First-principles data

Calculations on the etch step *OH + *OH → *O + H2O(g) (H2O forming from OH and a neighbouring OH; once the site has reacted with 2 HF) on bare monoclinic ZrO2(-111) (1.33 nm² cell) with r2SCAN+rVV10 (remark: not checked against measurements; a better way to the gas may need less) yield a desorption energy of the product molecule of 1.84 eV.

Calculations on the etch step (*N)2(*NH)Si(NH2) + HF(g) + H2O(g) → (*N)(*NH)SiF(NH2) + *NH + H2O(g) (HF breaking the Si-N back bond (to *N), with H2O as the proton's relay) on β-Si₃N₄(0001) with 6.0 × 10^14 cm⁻² NH₂ and 6.0 × 10^14 cm⁻² NH (1.50 nm² cell) with rev-vdW-DF2//r2SCAN+rVV10 (remark: not checked against measurements; a better way to the gas may need less) yield a desorption energy of the product molecule of 0.53 eV.

With r2SCAN+rVV10, we obtain for the etch step (*O)3SiF + HF(g) + H2O(g) → (*O)2SiF2 + *OH + H2O(g) (HF breaking the Si-O back bond, with H2O as the proton's relay) on (101) face of α-cristobalite SiO₂ carrying 4.9 NH₂ per nm² (1.63 nm² cell) (remark: not checked against measurements; a better way to the gas may need less; the surface is metastable, as it has a lower form) a desorption energy E_des of the volatile product of 0.49 eV.